Simulation summary

DFT-r2SCAN predicts that Ag₃Sb₁₁ [Cm, #8] has a ΔEf of 0.09 eV atom⁻¹.
DFT-r2SCAN gives ordered Fe₄CoSn₀.₅Ge₀.₅ [I4/mmm, #139] a ΔEf of 0.07 eV atom⁻¹.
DFT-r2SCAN gives NiPt₃Si₈ [Pm3̄m, #221] a ΔEf of -0.39 eV atom⁻¹.
MS0 predicts that TaMn₄Os [F4̄3m, #216] has a ΔEf of 0.02 eV atom⁻¹.
DFT-HSE06 gives CsCd₄Bi₃ [P4/mmm, #123] a ΔEf of -0.20 eV atom⁻¹.
DFT (LDA) predicts that Hf2RuRh [Fm-3m] (remark: doubtful: it includes the strain energy of another functional's geometry) has a ΔEf of -0.82 eV atom⁻¹.
rev-vdW-DF2 gives Ti₃TaSe₆Te₂ [P2/m, #10] (remark: doubtful: it includes the strain energy of another functional's geometry) a ΔEf of -0.94 eV atom⁻¹.
DFT-r2SCAN predicts that HgSiSe [Pmn2₁, #31] has a ΔEf of 0.05 eV atom⁻¹.
optPBE-vdW gives CuSc₄C₂S [P6̄m2, #187] (remark: doubtful: it includes the strain energy of another functional's geometry) a ΔEf of -0.94 eV atom⁻¹.
DFT-r2SCAN predicts that Al₂STeSe [Cc, #9] has a ΔEf of -0.91 eV atom⁻¹.
DFT-PBEsol predicts that Cs₄Rb₂OTe₂ [C2/m, #12] has a ΔEf of -1.05 eV atom⁻¹.
vdW-DF-cx gives ZrAgPdAu [Pmmm, #47] a ΔEf of -0.31 eV atom⁻¹.
DFT-PBEsol gives BaSn₂Te₃ [P3̄m1, #164] a ΔEf of -0.74 eV atom⁻¹.
r2SCAN+SOC gives Cs₂MgPbSe₄ [I4̄2m, #121] a ΔEf of -1.05 eV atom⁻¹.
MACE-MPA-0 (machine-learned potential) gives SnGe₂O₆ [Ima2, #46] a ΔEf of -1.66 eV atom⁻¹.
WC gives Sc₂Pd₂AgAu [Amm2, #38] a ΔEf of -0.74 eV atom⁻¹.
MACE-MPA-0+D3(BJ) (machine-learned potential) predicts that CsLiCdS₂ [I4̄m2, #119] has a ΔEf of -1.17 eV atom⁻¹.
PET-OMat-S (machine-learned potential) predicts that CdSb₂ [I4₁22, #98] has a ΔEf of 0.00 eV atom⁻¹.
rVV10 predicts that GaSbOS₂ [P4/nmm, #129] has a ΔEf of -0.63 eV atom⁻¹.
DFT-r2SCAN gives Ge7S3Se4 [R3m] (remark: doubtful: it relaxed to a cell whose proportions differ from the given one's by over 8%) a ΔEf of -0.17 eV atom⁻¹.
DFT-HSE06 gives Ta₂NbCo₆Cu₃ [Immm, #71] a ΔEf of 0.21 eV atom⁻¹.
HSE06+D3(BJ) predicts that ordered W₀.₅Mo₀.₅S₀.₅Se₁.₅ [P3m1, #156] has a ΔEf of -0.77 eV atom⁻¹.
SCAN predicts that Al₂NP [Cm, #8] (remark: doubtful: it includes the strain energy of another functional's geometry) has a ΔEf of -0.99 eV atom⁻¹.
r2SCAN+D3(BJ)-ATM predicts that HfZr₂Au₃Ag₃Zn₃ [Imm2, #44] (remark: doubtful: it includes the strain energy of another functional's geometry) has a ΔEf of -0.30 eV atom⁻¹.
PET-OMat-S+D3(BJ) (machine-learned potential) gives PtSe₂Cl₆ [P1̄, #2] a ΔEf of -0.59 eV atom⁻¹.
DFT (LDA) gives CsC2O2 [C2/m] a ΔEf of -1.16 eV atom⁻¹.
DFT (LDA) predicts that NbRhCo₄ [F4̄3m, #216] (remark: doubtful: it includes the strain energy of another functional's geometry) has a ΔEf of -0.14 eV atom⁻¹.
PET-OMat-S (machine-learned potential) gives Ag2HgBr2I2 [P1] a ΔEf of -0.47 eV atom⁻¹.
DFT-PBEsol predicts that HfTi₅N₆ [P4/mmm, #123] has a ΔEf of -1.89 eV atom⁻¹.
r2SCAN+rVV10 predicts that ordered PbSe₀.₂Te₀.₈ [R3m, #160] has a ΔEf of -0.29 eV atom⁻¹.
PET-OMAD-S (machine-learned potential) gives TaV₂N₃ [P31m, #157] a ΔEf of -0.94 eV atom⁻¹.
r2SCAN+rVV10 gives CaSnCl4 [C2/m] a ΔEf of -1.95 eV atom⁻¹.